DFT results

## MnSnCl₆ (R3), (0001) biaxial strain, ε = +1%
rev-vdW-DF2 results
volume: 25.7 Å³/atom